DFT results

monoclinic ZrO₂(1̄11) hydroxylated to 4.5 bridged OH groups/nm², surface O atom (bonded to H and 2 Zr; 0.3 Å below the surface's top heavy atom; one of 3 alike) by PBEsol ΔSCF on r2SCAN+rVV10 geometries (remark: its lab check passed, but had no case like this) => E_B(O 1s) (E_vac = 0, calibrated to one experimental line) 536.25 eV, XPS chemical shift of O 1s from the substrate component 1.42 eV
amorphous Al2O3 with 7.2 OH per nm², bis(ethylcyclopentadienyl)ruthenium adsorbed on a full inhibitor layer of butylphosphonic acid (bound by BuPO3H2 + OH* → PC4H10O3* + H2O; 5.4 per nm²), less one molecule per cell,, 1.11 nm² cell by transition-state theory on optB88-vdW//r2SCAN+rVV10 (remark: not checked against measurements; one patch of a glass that a learned potential made; the reference layer relaxed to a lower form; the slab has a lower form; with estimated vibrations) => Arrhenius activation energy for molecular desorption (250 °C) 1.02 eV, log10(k_des/s⁻¹) for molecular desorption at 150 °C 6.1, log10(k_des/s⁻¹) for molecular desorption at 250 °C 8.4, log10(k_des/s⁻¹) for molecular desorption at 350 °C 10.0
Se vacancy near the interface of amorphous HfO2 on monolayer WSe2, distance 1.6 Å from interface 2 into the WSe₂ monolayer, site bonded to 3 W atoms by HSE06+D3(BJ) (remark: one site in one model; shallow levels aren't counted) => stable charge state with the Fermi level at the VBM of monolayer WSe₂ 0.00 e, most stable charge state for E_F at the CBM of single-layer WSe₂ -2 e
aluminum at a Σ13 (510)[001] symmetrical tilt grain boundary in body-centered cubic molybdenum, solute coverage 1.32 atoms/nm² by RPBE (remark: the same calculation in r2SCAN missed its lab check) => lowest segregation energy E_seg,min with respect to the most stable solute site in bulk Mo (negative if bound) -0.27 eV
initially bare Si0.5Ge0.5(100), with buckled dimers (p(2×2)), after adsorbing 4.9 Br per nm², reaction HBr(g) → Br(surface) + 1/2 H2(g), 1.23 nm² cell by r2SCAN+rVV10 (remark: this method missed its lab check on metals; one random arrangement of the alloy) => mean reaction energy between zero coverage and this coverage -1.69 eV
Mo-doped ZnO (P63mc, 2.08% of Zn sites substituted, 8.8×10²⁰ cm⁻³), regularly spaced neutral dopants, constrained to the pristine r2SCAN cell, no SO coupling by LAK on r2SCAN geometries (remark: not checked against measurements; the Fermi level is uncertain) => Fermi level position with respect to the conduction band edge (E_F − E_c) 1.403 eV
gaseous ethylene glycol, O atom (bonded to H and C; O-C 1.43 Å), single molecule in vacuum by r2SCAN on r2SCAN+rVV10 geometries => O Bader charge (ground state) -1.17 e, QTAIM charge of O in the presence of the core hole, including the hole's charge -0.67 e
bond scission step SiHN(C(CH₃)(NCH(CH₃)₂))(CH(CH₃)₂)(a) → SiN(C(CH₃)(NCH(CH₃)₂))(CH(CH₃)₂)(a) + H(a) on the Co(0001) facet by r2SCAN+rVV10//rev-vdW-DF2 (remark: the same calculation in rev-vdW-DF2 missed its lab check; its magnetic state may differ from rev-vdW-DF2's) => forward activation barrier from the adsorbed reactant 0.71 eV
aqueous GeH(GeH₃)₂-H + OH⁻ reaction (Ge–H scission in a cluster model of Ge), with 4 extra explicit water molecules and 1 M etchant, via a direct route with no adduct, other than the lowest route identified by r2SCAN-D4/SMD//B3LYP-D4 (remark: this method missed its lab check; ωB97M-V's barriers for Ge and SiGe are far above those from measured etch rates) => largest free energy barrier at 25 °C measured from the reactants or any preceding minimum 119.6 kJ/mol
gas-phase dissociation InMe(NH3)⁺ → In(NH3) + CH3⁺ by ωB97M-V//ωB97X-D3(BJ) (remark: not checked against measurements) => ΔE_diss(0 K) 5.45 eV
reaction C2H4* → CH2CH* + H* on Si-terminated ZrSi2(021) (axes c < a < b) by rev-vdW-DF2 (remark: this method missed its lab check; the barrier may be too low, as DFT didn't follow the whole path) => forward activation barrier from the adsorbed reactant 0.88 eV, saddle-point energy with respect to the gaseous reactant -0.37 eV
C14 Laves phase Mg₂Cu₃Si by r2SCAN (remark: not checked against measurements) => percentage Mg s character of the projected density of states at the Fermi level 8 %, Mg p-state weight in the summed PDOS at E_F 12 %, percentage Cu s character of the projected density of states at the Fermi level 8 %, Cu p-state weight in the summed PDOS at E_F 19 %, Cu d contribution to the projected density of states at the Fermi level 19 %, percentage Si s character of the projected density of states at the Fermi level 2 %
conversion of adsorbed CHCHCHC(CH)CHC and adsorbed oxygen into adsorbed CCHCHC(CH)CHC and adsorbed OH on Ru(0001) by r2SCAN+rVV10//rev-vdW-DF2 (remark: the same calculation in rev-vdW-DF2 missed its lab check) => reaction barrier referenced to the separately adsorbed reactants 1.67 eV
(0 1 1̄)/(4̄ 5 1̄) asymmetric tilt grain boundary with a 49.1° misorientation about [111] in fcc Ir by r2SCAN + Landauer transport (remark: this method missed its lab check; a form of nearly equal energy has another resistance) => RA 0.578 fΩ m², average reflection probability R for electrons incident from the (0 1 1̄) grain 53.2 %, average reflection probability R for electrons incident from the (4̄ 5 1̄) grain 54.4 %, area-normalised Landauer conductance, G/A 0.9308 ×10¹⁵ S/m²
surface decomposition of WOF₃* to WF₃* + O* on the Si termination of tetragonal-phase WSi₂(112) by harmonic transition-state theory on RPBE//rev-vdW-DF2 (remark: the surface itself rearranges; a much lower path may exist) => log10(k_rev/s⁻¹) at 300 °C, per site at unit coverages 6.9
gas-phase dissociation TaCl4(OtBu)⁺ → TaCl3(OtBu) + Cl⁺ by ωB97M-V//ωB97X-D3(BJ) (remark: not checked against measurements) => ΔE_diss(0 K) 7.27 eV
splitting of chemisorbed SiH₃F into adsorbed SiH₂F and a hydrogen adatom on Si-terminated NbSi₂(101̄2) by harmonic transition-state theory on rev-vdW-DF2 (remark: this method missed its lab check on barriers) => log10 of the forward rate constant in s⁻¹ at 200 °C 13.0, log10 of the forward rate constant in s⁻¹ at 300 °C 13.1, log10 of the forward rate constant in s⁻¹ at 400 °C 13.1, log10(k_rev/s⁻¹) at 300 °C, per site at unit coverages 9.9, log10 of the reactive sticking coefficient at 300 °C 0.0
an intermediate of the gas-phase ligand exchange RhCl(PF3)2 + AlH3 → RhH(PF3)2 + AlH2Cl, singlet, with both the old and the new bonds by ωB97M-V//ωB97X-D3(BJ) (remark: not checked against measurements) => H_rel (298 K, separated reactants as zero) -240.5 kJ/mol
elementary step cyclo[CCCH₂CCHCHCHCH]* → cyclo[CCCH₂CCCHCHCH]* + H* on the Al/Ir-terminated IrAl(110) surface by r2SCAN+rVV10//rev-vdW-DF2 (remark: not checked against measurements) => Δ_rE for separately adsorbed species -0.66 eV
exchange reaction AlH(CH₃)₂(g) + Zn(C₂H₅)₂(g) → Al(C₂H₅)(CH₃)₂(g) + ZnH(C₂H₅)(g) by collision-limit rate theory on ωB97M-V//ωB97X-D3(BJ) (remark: not checked against measurements; no saddle was found, and the real rate may be far lower) => log10 of an upper limit on the rate constant (cm³ molecule⁻¹ s⁻¹) at 100 °C in the high-pressure limit -9.5, log10 of an upper limit on the rate constant (cm³ molecule⁻¹ s⁻¹) at 200 °C in the high-pressure limit -9.4, log10 of an upper limit on the rate constant (cm³ molecule⁻¹ s⁻¹) at 300 °C in the high-pressure limit -9.4, log10 of an upper limit on the rate constant (cm³ molecule⁻¹ s⁻¹) at 400 °C in the high-pressure limit -9.3
Hf₀.₅Zr₀.₅O₂:Ce (Pca2₁, Ce on 6.25% of cation sites), zero stress, single Hf₁₅Zr₁₅Ce₂O₆₄ SQS, homogeneous polarization switching via Pbcm, O ions crossing the cation planes by r2SCAN+rVV10 => volume per cation site (TS) 33.17 Å^3, calculated energy gap (at the transition state) 2.41 eV
gas-phase reaction TeH(NCO) → Te + HNCO by CCSD(T)//PBE0-D3(BJ) (remark: not checked against measurements; spin-orbit coupling is treated only roughly) => ΔH_rxn at 298 K 46.9 kJ/mol
amorphous In-Zn-O with In:Zn = 1:3, Zn atom (bonded to 4 O; 3.15 Å from the defect) at an O vacancy (charge 0; the missing O was bonded to 1 In and 3 Zn; nearest metals Zn at 1.6 Å, Zn at 1.8 Å, In at 1.9 Å, Zn at 3.1 Å and Zn at 3.2 Å) by r2SCAN (remark: such values missed their lab check; a learned potential made the glass; it may ionize in a larger cell) => ⁶⁷Zn NMR quadrupolar coupling parameter C_Q -18.8 MHz, EFG asymmetry parameter η 0.80
free pair of neutral selenium and bromine atoms, energies in the center-of-mass system, collision at zero impact parameter, lowest state found by scalar-relativistic CCSD(T) (remark: not checked against measurements) => classical turning point at 1 eV 1.820 angstrom, classical turning point at 3 eV 1.737 angstrom, classical turning point at 10 eV 1.576 angstrom, classical turning point at 30 eV 1.365 angstrom, classical turning point at 100 eV 1.088 angstrom, classical turning point at 300 eV 0.834 angstrom